Calculated properties

- Ba2CaZn3O3S3 (R3), -1.5% biaxial strain in the (0001) plane: PBEsol (remark: without LO-TO splitting) highest-frequency Γ mode without LO–TO splitting 537 cm^-1